Formula	Space group	System	Functional	Remark	Result
InAl₃As₄	#215	substitutional tellurium impurity at the arsenic site (Te_{As}), an ordered alloy, in the growth that favours it most, with chemical potentials relative to the elements of -0.38 eV for Te and -0.2 eV for As	r2SCAN with HSE06 band edges + a hydrogenic model with r2SCAN's band mass	not checked against measurements	defect formation energy at the valence band maximum (q = 0) 1.65 eV
AlAs:Ge (F-43m, [Ge] = 1.4×10²¹ cm⁻³, 6.25% of the As sublattice)	-	periodic array of neutral dopants, at the undoped r2SCAN lattice, no spin-orbit coupling	DFT-r2SCAN	the same calculation in HSE06 missed its lab check; the mass is rough, as the band is strongly mixed	hole conductivity effective mass 0.556 m_e; ħω_p 1.84 eV
reaction Ir(MeCp)(chd)* → Ir(MeCp)* + chd* on Ir(211) precovered with 1.6 (MeCp) per nm²	-	1.82 nm² cell, chd: 1,3-cyclohexadiene	optB88-vdW//rev-vdW-DF2	the same calculation in rev-vdW-DF2 missed its lab check on clean surfaces' barriers; an adsorbate's ring lies on the surface, and has nearly left its metal	forward activation barrier from the adsorbed reactant 1.19 eV
clean (0001) surface of ruthenium	-	C atom (in C14H18Ru; bonded to H and 2 C, and to Ru of the surface; C-C 1.43 to 1.47 Å, C-surface Ru 2.19 Å) of reacted Ru(EtCp)2 (rearranged), coverage 0.99 per nm²	r2SCAN ΔSCF on r2SCAN+rVV10 geometries	its lab check passed, but had no case like this; other products may be lower	binding energy of the C 1s photoemission line (zero at the Fermi level, calibrated using one measured line) 283.70 eV
clean Si(100) (p(2×2), buckled dimers)	-	one impact of a neutral 12 eV H atom, incident along the normal, on a line that passes 1.79 Å from Si at the top and 0.84 Å from Si 1.4 Å below the top, slab at 0 K	r2SCAN molecular dynamics	not checked against measurements; the error in the total energy is over a tenth of the energy lost; the slab is thin for this impact; one trajectory, not a mean	kinetic energy of the transmitted H 11.09 eV; share of its energy that the transmitted H keeps 92.4 %
TS3 (aq.) of Si-N hydrolysis in cluster Si(NH₂)₂(OH)-NHSiH₃ modelling Si3N4 under acid, H₃O⁺	-	2 further explicit waters, etchant at 1 mol/L, associative path; at this point: Si-O forms	ωB97M-V/SMD//B3LYP-D4	-	WBI(Si–N_leaving) 0.70; IAO charge on the central Si atom 1.78 e; IAO charge on the leaving N -1.20 e; Wiberg bond order (WBO) of the forming silicon–oxygen bond 0.21
gaseous CoCp(CO)(NMe3)	-	name: carbonyl(cyclopentadienyl)(trimethylamine)cobalt	r2SCAN-D4//ωB97X-D3(BJ)	not checked against measurements	VDE of the anion (dissociated into weakly bound fragments) 1.61 eV
reaction 1/2 [Cu(iPr-amd)]2(g) + [Al(CH3)2Cl]2(g) → Cu(s) + Al(iPr-amd)Cl2(g) + Al(CH3)3(g) + CH3(g)	-	iPr-amd: N,N'-diisopropylacetamidinate	r2SCAN+rVV10//rev-vdW-DF2	this method missed its lab check, putting depositions too far uphill	ΔE_elec of reaction 0.85 eV; reaction free energy at 200 °C with each gas at 1 bar -0.50 eV; reaction free energy at 300 °C with each gas at 1 bar -0.75 eV; reaction free energy at 400 °C with each gas at 1 bar -1.00 eV
α-cristobalite SiO2(101) with 4.9 single silanols per nm²	-	band of the Si-O stretch of OH bonded to Si (the higher in wavenumber of 2 such; one mode per cell) at the reacting site before the step Al-O-H* + Hf(NMe2)4 → Al-O-Hf(NMe2)3* + HNMe2 (earlier: AlMe3 monomer binds at O-H and loses Me as CH4, then H2O replaces the grafted group's Me with OH, releasing CH4 (twice)), 1.6 nm² cell	r2SCAN+rVV10	-	mean bond distance of the stretching bonds 1.610 Å; longitudinal interatomic force constant (Cartesian IFC) of the bond 29.0 eV/Å²
molybdenum	#229	F–F complex, with each F sitting off-centre in its own Mo vacancy,, 108-site supercell, 2.30 Å apart, on lattice sites 3.15 Å apart, sharing 2 host neighbours, one F beside 4 Mo, one F beside 5 Mo	DFT-r2SCAN	-	off-center displacement of F (higher of 2 different values) 1.29 Å
monoclinic hafnium oxide	-	pair made of a substitutional carbon impurity at the oxygen site and a substitutional magnesium impurity at the hafnium site (C_{O}–Mg_{Hf}), charge 0, spin 1, on the O site with 3 Hf at a mean 2.08 Å, about C1 symmetry, nucleus: O with 4 Hf at 2.10 to 2.28 Å, 2.59 Å from the atom with the most spin	r2SCAN on HSE06 geometries	the ground state is unsure	quadrupolar coupling constant χ of oxygen-17 -0.93 MHz; site spin magnetisation (Voronoi-cell integration) 0.045 electrons
SiH₂SiH(a) → SiH₂(a) + SiH(a), CoSi₂(110), Co/Si termination	-	-	r2SCAN+rVV10//rev-vdW-DF2	the same calculation in rev-vdW-DF2 missed its lab check; the barrier may be far too high, as the path may not begin at the reactant's lowest pose; no saddle, as the path falls straight to the products	energy barrier of the proposed pathway from the adsorbed reactant 0.86 eV
β-Si3N4(10-10) with 4.5 NH2 and 4.5 NH per nm², after adsorbing 6.0 HCl per nm²	-	removal of one surface atom as SiCl4(g), 1.32 nm² cell	rev-vdW-DF2//r2SCAN+rVV10	not checked against measurements; an upper bound	E_removal (easiest site found, any ligands from the surface) 3.07 eV
gaseous Ni(C2Me2)(CO)2	-	name: (2-butyne)dicarbonylnickel	G0W0@ωB97X-D3(BJ)//ωB97X-D3(BJ)	not checked against measurements	IE of occupied level 1, numbered from the top with degenerate levels merged 8.0 eV; IE of occupied level 2, numbered from the top with degenerate levels merged 8.2 eV; IE of occupied level 3, numbered from the top with degenerate levels merged 8.4 eV; IE of occupied level 4, numbered from the top with degenerate levels merged 8.5 eV; IE of occupied level 5, numbered from the top with degenerate levels merged 8.5 eV; IE of occupied level 6, numbered from the top with degenerate levels merged 10.1 eV
tantalum hemicarbide	#164	Li solute, rich limits set by the pure elements or spontaneous vacancies, ignoring other compounds	DFT-r2SCAN	this method missed its lab check	Q (V_Ta mechanism, equilibrium, Ta-rich, from the most stable site) 8.11 eV; equilibrium Ea for Ta-vacancy-assisted diffusion from the ground-state site, C-rich 7.01 eV
clean (111) surface of aluminum	-	C atom (in C12H10Co2O6; bonded to O and Co; one of 4 alike) of reacted dicobalt hexacarbonyl tert-butylacetylene (rearranged), coverage 0.91 per nm²	RPBE ΔSCF on r2SCAN+rVV10 geometries	its lab check passed, but had no case like this; other products may be lower	binding energy of the C 1s photoemission line (zero at the Fermi level, calibrated using one measured line) 286.31 eV